Task: estimate the r²SCAN+rVV10 result for a single B adatom on bare CoSi2(111), ending in a Si-Co-Si trilayer (remark: it lies within the top layers, so is no ordinary adatom).
Answer: adatom–Si bond length (shortest) at the most stable site 1.98 Å, Δz from the clean surface's topmost atom, at the most stable binding site 0.22 Å, Bader charge in the most favourable adsorption site -0.90 e and absolute value of the Hirshfeld-projected spin moment on the adatom, most stable site 0.00 Bohr magnetons